Calculated properties

PBEsol ΔSCF on r2SCAN+rVV10 geometries run on clean monoclinic HfO2(-111) slab, Si atom (bonded to 4 O, and to O of the surface) of intact adsorbed Si(OEt)4, adsorbed at a surface density of 0.76 × 10¹⁴ per cm² (remark: not checked against measurements) finished: core-level Si 2p3/2 binding-energy shift (relative to Si bonded to 4 O in gaseous Si(OEt)4) = 0.67 eV
HSE06 run on C on Si's site with added H near the interface of nitrided SiO2 on 4H-SiC(11-20), 2.3 Å into the 4H-SiC from interface 1 (remark: one site in one model; the passivant doesn't stay bonded at the defect) finished: total spin magnetic moment (q = +1) = 0.00 Bohr magnetons
HSE06 on r2SCAN geometries run on a-InGaO (In:Ga = 3:1), Ga atom (bonded to 5 O; 3.91 Å from the defect) at an O vacancy holding one H (charge +1; as H on metal; the missing O was bonded to 4 In; nearest metals In at 1.9 Å, In at 2.3 Å, In at 2.6 Å, In at 2.8 Å and In at 3.3 Å) (remark: such values missed their lab check; a learned potential made the glass) finished: C_Q(⁷¹Ga) = 23.1 MHz
r2SCAN+rVV10 run on dicobalt hexacarbonyl tert-butylacetylene adsorbed on fluorinated rutile SnO2(110), with 4.7 terminal F and 4.7 bridging F per nm², coverage 0.78 per nm², intact (remark: not checked against measurements; the gap nearly closes, so it's sensitive to the cell and method; depends on the slab's thickness) finished: adsorption energy (negative if bound) = -1.23 eV
rev-vdW-DF2 on r2SCAN+rVV10 geometries run on glassy CaMgSi2O6, reaction Ca-O + NH3 → Ca-NH2 + H-O of one molecule with one Ca-O bond, at a representative 2.41 Å Ca–O bond, with the attacked Ca coordinated by 7 O, and the leaving O by 1 Si and 3 Ca at 98°, 101° and 161° to that bond (remark: the same calculation in r2SCAN+rVV10 missed its lab check on reaction energies; a learned potential made the glass; other bonds change too; the search is unsure in glasses with a metal; the attacked bond doesn't fully break; includes a lasting rearrangement of the glass) finished: product-state energy with the free molecule plus empty glass as the zero of energy (negative = more stable) = 1.45 eV
PBE0-D4//rev-vdW-DF2 run on solid Zr(C6H10NO)2(NEt2)2 (C6H10NO has SMILES CN=C(C)C=C(C)[O-]), molecular crystal, SG C2/c, 2 f.u./primitive cell (remark: the same calculation in rev-vdW-DF2 missed its lab check on differences between like compounds; melting and decomposition are ignored; this method overstates metal-organics' vapor pressures, on average over tenfold) finished: log10 vapour pressure (Pa) at 25 °C = -0.1, log10 vapour pressure (Pa) at 100 °C = 3.7, log10 vapour pressure (Pa) at 150 °C = 5.5, log10 vapour pressure (Pa) at 200 °C = 6.8, sublimation temperature at 1 Torr vapor pressure = 338 K
ωB97M-V/C-PCM//B3LYP-D4 run on the aqueous cleavage of the Si-O bond of SiH(CH3)2-OSiH3 (a cluster model of a silylated oxide or low-k film) by H3PO4, 3 further explicit waters, etchant at 1 mol/L, direct path with no adduct (remark: this method missed its lab check; the change with temperature is unreliable) finished: per-bond log10 TST rate (rate in s⁻¹) for 1 M etchant at T = 80 °C = -2.7, per-bond log10 TST rate (rate in s⁻¹) for 1 M etchant at T = 160 °C = -1.5
PBE0-D3(BJ)//ωB97X-D3(BJ) run on gas-phase dissociative ionization e⁻ + CoCp(thf) → Co(thf) + Cp⁺ + 2 e⁻, thf: tetrahydrofuran (remark: not checked against measurements) finished: thermochemical onset at 0 K = 11.53 eV
rev-vdW-DF2//r2SCAN+rVV10 run on amorphous Si3N4 substrate covered with NH2 at 4.3 per nm² and NH at 4.3 per nm², etch step (*N)3SiF + HF(g) + HF(g) → (*N)2SiF2 + *NH + HF(g) (HF breaking the Si-N back bond, with a second HF as the proton's relay), site: Si, initial bonds: F 1.60 Å, N 1.73 Å, N 1.76 Å, N 1.78 Å, bond broken: 1.78 Å, cell area: 1.16 nm² (remark: r2SCAN+rVV10 missed its lab check on barriers; a higher saddle may lie on the way; a proton is already shared or passed in the adsorbed state; its edge-sharing tetrahedra may be unusually reactive; one patch of a glass that a learned potential made; one site of one small amorphous model; the surface is metastable, as it has a lower form) finished: ΔE‡ relative to the adsorbed reactants = 0.81 eV
HSE06 run on alpha-Al2O3 (space group R-3c), Os on Al's site, charge -2, spin 1/2, about C1 symmetry, nucleus: O with 4 Al at 1.79 to 2.08 Å, 4.34 Å from the atom with the most spin (remark: this charge is never the stable one) finished: principal component of A(¹⁷O) with the smallest absolute value = -6.96 MHz, oxygen-17 hyperfine interaction tensor eigenvalue with the middle absolute value = -7.05 MHz, ¹⁷O A-tensor eigenvalue of largest magnitude = -8.52 MHz, core-polarisation term of the isotropic ¹⁷O HFCC = 0.19 MHz
HSE06 run on 3C-silicon carbide (space group No. 216), Mg substituting for Si (Mg_{Si}), spin state with total moment 2 μB for defect charge 0 and 1 μB for defect charge -1 (remark: such values missed their lab check) finished: E_rel (q = 0, from the q = -1 geometry) = 0.30 eV, Huang–Rhys S of the final charge state 0 after a vertical transition at the geometry of charge state -1 = 5.4, effective phonon energy at charge 0, 0/-1 configuration coordinate = 46 meV, E_rel (q = -1, from the q = 0 geometry) = 0.38 eV, Huang–Rhys S of the final charge state -1 after a vertical transition at the geometry of charge state 0 = 5.3, effective phonon energy at charge -1, 0/-1 configuration coordinate = 65 meV
LAK on r2SCAN geometries run on amorphous 3:1:1 indium-gallium-zinc oxide, O atom (bonded to 3 In; 3.99 Å from the defect) at interstitial H (charge -1; as a hydroxyl; nearest metals Zn at 2.6 Å, In at 2.9 Å, In at 2.9 Å, Ga at 3.0 Å and In at 3.1 Å) (remark: such values missed their lab check; a learned potential made the glass; it may ionize in a larger cell; metals trap two of the electrons, and in HSE06 such forms are almost never as stable as charge +1) finished: ¹⁷O quadrupolar coupling constant C_Q = 3.49 MHz